First-principles data

We ran HSE06 on Ce2Pa2O7 (space group Fd-3m) and found that its computed band gap is 0.9 eV.

When Rb3YPu2S6 (space group C2/m) is calculated with r²SCAN+rVV10, the computed band gap is 0.9 eV.

When LaSi5 (space group Immm) is calculated with r²SCAN, the computed band gap is 0.0 eV. When LaSi5 (α) is measured, the band gap is 0 eV (a metal, no gap).

When Ag3AuCl8 (space group C2/m) is calculated with HSE06, the computed band gap is 0.7 eV.

When C14 Laves phase CsNa2 (space group P63/mmc) is calculated with r²SCAN, the computed band gap is 0.0 eV.

We ran HSE06 on 9R-ZnS and found that its computed band gap is 3.4 eV. When ZnS (phase not stated) is measured, the band gap is 3.67 eV (bulk).

When (H3O)Na3(UO2)2(SeO3)4·H2O (space group P-1) is calculated with r²SCAN+rVV10, the computed band gap is 2.3 eV.

We ran HSE06 on Na4U3NpN8 (space group R-3m) and found that its computed band gap is 2.1 eV.

When KCoTc2O8 (space group P-3) is calculated with HSE06, the computed band gap is 0.0 eV.

When CsCoCrCl6 (space group C2) is calculated with HSE06, the computed band gap is 3.8 eV.

When PbZrO3 (space group R-3c) is calculated with HSE06, the computed band gap is 3.8 eV.

We ran r²SCAN on Ca2LaGeN (space group P4/mmm) and found that its computed band gap is 0.0 eV.

When MgCo5(P2O7)4 (space group P-1) is calculated with HSE06, the computed band gap is 1.5 eV.

We ran r²SCAN on Ta8B11 (space group Imm2) and found that its computed band gap is 0.0 eV.

When K2BaI4 (space group C2/m) is calculated with r²SCAN+rVV10, the computed band gap is 3.9 eV.

When FrCuBr2 (space group P42/m) is calculated with HSE06, the computed band gap is 3.3 eV.

We ran HSE06 on IrSbBr6 (space group C2) and found that its computed band gap is 2.2 eV.

We ran HSE06 on MgAs2O6 (space group P-31m) and found that its computed band gap is 5.3 eV.

We ran r²SCAN on CaMgAuIn (space group C2/m) and found that its computed band gap is 0.0 eV.

When ScOF (space group Pnma) is calculated with HSE06, the computed band gap is 6.9 eV.

We ran HSE06 on LaSiTe3 (space group P21/c) and found that its computed band gap is 2.0 eV.

We ran HSE06 on Ba2Cu2FeF12 (space group P-1) and found that its computed band gap is 0.7 eV.

We ran r²SCAN+rVV10 on SrPa2Cl11 (space group I4/mcm) and found that its computed band gap is 0.0 eV.

When BaAu2O4 (space group I41/a) is calculated with GW (G0W0 from r²SCAN), the computed band gap is 3.2 eV.